First-principles data

B2GP-PLYP-D3(BJ)//ωB97X-D3(BJ) run on Cl⁻ production by DEA to gas-phase FeCl2(CO)2 with FeCl(CO)2 as the neutral fragment (remark: not checked against measurements; a ground state's spin is unsure; spin-contaminated) finished: 0 K thermochemical limit for the reaction = -0.12 eV
PBE0-D3(BJ)//ωB97X-D3(BJ) run on Cl-loss channel forming IrO2Cl⁻ in DEA to gaseous IrO2Cl2 (remark: not checked against measurements) finished: 0 K thermochemical limit for the reaction = -1.16 eV
CCSD(T)//ωB97X-D3(BJ) run on the gas-phase ion-pair formation e⁻ + WH2 → WH⁺ + H⁻ + e⁻ (remark: not checked against measurements) finished: 0 K thermochemical limit for the reaction = 10.07 eV
CCSD(T)//ωB97X-D3(BJ) run on gas-phase dissociative electron attachment e⁻ + Si(vinyl)F3 → SiF3 + C2H3⁻ (remark: not checked against measurements) finished: 0 K thermochemical limit for the reaction = 3.98 eV
B2GP-PLYP-D3(BJ)//ωB97X-D3(BJ) run on gas-phase dissociative ionization e⁻ + SiF3(OPh) → SiF2(OPh)⁺ + F + 2 e⁻ (remark: not checked against measurements) finished: 0 K thermochemical limit for the reaction = 14.77 eV
B2GP-PLYP-D3(BJ)//ωB97X-D3(BJ) run on In⁻ formation from gaseous In(OSiH3) by electron attachment with loss of neutral SiH3O (remark: not checked against measurements; an atom's spin-orbit lowering may be too small) finished: 0 K thermochemical limit for the reaction = 4.31 eV
r2SCAN-D4//ωB97X-D3(BJ) run on I-loss channel forming GaBr⁻ in DEA to gaseous GaBrI (remark: not checked against measurements) finished: 0 K thermochemical limit for the reaction = 0.74 eV
B2GP-PLYP-D3(BJ)//ωB97X-D3(BJ) run on the gas-phase ion-pair formation e⁻ + CuCp(OH) → Cu(OH)⁻ + Cp⁺ + e⁻ (remark: not checked against measurements; the double hybrid and the other functionals disagree) finished: 0 K thermochemical limit for the reaction = 8.65 eV
r2SCAN-D4//ωB97X-D3(BJ) run on gas-phase ion-pair formation e⁻ + PCl2(SMe) → PCl(SMe)⁺ + Cl⁻ + e⁻ (remark: not checked against measurements) finished: 0 K thermochemical limit for the reaction = 7.22 eV
r2SCAN-D4//ωB97X-D3(BJ) run on the gas-phase ion-pair formation e⁻ + TiCl2(NEtMe) → TiCl(NEtMe)⁺ + Cl⁻ + e⁻ (remark: not checked against measurements) finished: 0 K thermochemical limit for the reaction = 7.63 eV
ωB97M-V//ωB97X-D3(BJ) run on gas-phase dissociative electron attachment e⁻ + Nb(O)Me2 → Nb(O)Me + CH3⁻ (remark: not checked against measurements) finished: 0 K thermochemical limit for the reaction = 2.95 eV
PBE0-D3(BJ)//ωB97X-D3(BJ) run on IrCl2⁺ + O + 2e⁻ channel in electron ionization of gaseous IrOCl2 (remark: not checked against measurements) finished: 0 K thermochemical limit for the reaction = 14.00 eV
r2SCAN-D4//ωB97X-D3(BJ) run on the gas-phase dissociative electron attachment e⁻ + SnH2(NHMe2) → SnH(NHMe2) + H⁻ (remark: not checked against measurements) finished: 0 K thermochemical limit for the reaction = 2.03 eV
CCSD(T)//ωB97X-D3(BJ) run on gas-phase ion-pair formation e⁻ + InMe2(SMe) → InMe2⁺ + SMe⁻ + e⁻ (remark: not checked against measurements) finished: 0 K thermochemical limit for the reaction = 7.22 eV
PBE0-D3(BJ)//ωB97X-D3(BJ) run on gas-phase dissociative ionization e⁻ + NbEtCl4 → NbEtCl3⁺ + Cl + 2 e⁻ (remark: not checked against measurements) finished: 0 K thermochemical limit for the reaction = 10.39 eV
PBE0-D3(BJ)//ωB97X-D3(BJ) run on the gas-phase dissociative electron attachment e⁻ + SbMe2(NCO) → SbMe(NCO)⁻ + CH3 (remark: not checked against measurements) finished: 0 K thermochemical limit for the reaction = 1.04 eV
B2GP-PLYP-D3(BJ)//ωB97X-D3(BJ) run on the gas-phase dissociative electron attachment e⁻ + SeMe(NCO) → SeMe⁻ + NCO (remark: not checked against measurements) finished: 0 K thermochemical limit for the reaction = 1.03 eV
B2GP-PLYP-D3(BJ)//ωB97X-D3(BJ) run on gas-phase ion-pair formation e⁻ + GeCl2(OMe) → GeCl(OMe)⁺ + Cl⁻ + e⁻ (remark: not checked against measurements) finished: 0 K thermochemical limit for the reaction = 7.92 eV
PBE0-D3(BJ)//ωB97X-D3(BJ) run on I⁻ production by DEA to gas-phase MoO2I2 with MoO2I as the neutral fragment (remark: not checked against measurements) finished: 0 K thermochemical limit for the reaction = -0.04 eV
ωB97M-V//ωB97X-D3(BJ) run on the gas-phase ion-pair formation e⁻ + GeH2(iBu) → GeH2⁻ + iBu⁺ (rearranged) + e⁻ (remark: not checked against measurements) finished: 0 K thermochemical limit for the reaction = 7.34 eV
ωB97M-V//ωB97X-D3(BJ) run on dissociative ionization of gaseous (CF3)2C=CH2 to (CF3)2CCH⁺ + H + 2e⁻ by electron impact, parent molecule: hexafluoroisobutene finished: 0 K thermochemical limit for the reaction = 14.46 eV
r2SCAN-D4//ωB97X-D3(BJ) run on dissociative (e,2e) ionization of gas-phase Rh(CO)(NH3) to NH3⁺ and neutral Rh(CO) (remark: not checked against measurements) finished: 0 K thermochemical limit for the reaction = 11.36 eV
B2GP-PLYP-D3(BJ)//ωB97X-D3(BJ) run on ZrI2⁺ + I + 2e⁻ channel in electron ionization of gaseous ZrI3 (remark: not checked against measurements; includes a large, rough spin-orbit shift) finished: 0 K thermochemical limit for the reaction = 10.80 eV
PBE0-D3(BJ)//ωB97X-D3(BJ) run on the gas-phase dissociative ionization e⁻ + BEtCl2 → BCl2⁺ + C2H5 + 2 e⁻ (remark: not checked against measurements) finished: 0 K thermochemical limit for the reaction = 11.68 eV
B2GP-PLYP-D3(BJ)//ωB97X-D3(BJ) run on the gas-phase dissociative electron attachment e⁻ + YBr2(NH2) → YBr(NH2) + Br⁻ (remark: not checked against measurements) finished: 0 K thermochemical limit for the reaction = 1.50 eV
r2SCAN-D4//ωB97X-D3(BJ) run on gas-phase ion-pair formation e⁻ + MnCp → Mn⁺ + Cp⁻ + e⁻ (remark: not checked against measurements) finished: 0 K thermochemical limit for the reaction = 8.14 eV
CCSD(T)//ωB97X-D3(BJ) run on F⁻ production by DEA to gas-phase TiF(OH)2 with Ti(OH)2 as the neutral fragment (remark: not checked against measurements) finished: 0 K thermochemical limit for the reaction = 3.13 eV
B2GP-PLYP-D3(BJ)//ωB97X-D3(BJ) run on gas-phase dissociative ionization e⁻ + Mg(allyl)2 → Mg(allyl)⁺ + allyl + 2 e⁻ (remark: not checked against measurements) finished: 0 K thermochemical limit for the reaction = 8.84 eV
CCSD(T)//ωB97X-D3(BJ) run on Cl⁻ production by DEA to gas-phase RuCl2(CO) with RuCl(CO) as the neutral fragment (remark: not checked against measurements; a ground state's spin is unsure) finished: 0 K thermochemical limit for the reaction = -0.19 eV
CCSD(T)//ωB97X-D3(BJ) run on Hf⁺ + F + 2e⁻ channel of gas-phase HfF electron ionization (remark: not checked against measurements; includes a large, rough spin-orbit shift; an atom's spin-orbit lowering may be too small) finished: 0 K thermochemical limit for the reaction = 13.37 eV
ωB97M-V//ωB97X-D3(BJ) run on the gas-phase dissociative ionization e⁻ + SiH2=NH → SiHNH⁺ (rearranged) + H + 2 e⁻, parent molecule: silanimine (remark: not checked against measurements) finished: 0 K thermochemical limit for the reaction = 9.18 eV
B2GP-PLYP-D3(BJ)//ωB97X-D3(BJ) run on gas-phase dissociative electron attachment e⁻ + Hf(EtCp)(NMe2) → Hf(EtCp) + NMe2⁻ (remark: not checked against measurements; spin-contaminated) finished: 0 K thermochemical limit for the reaction = 3.52 eV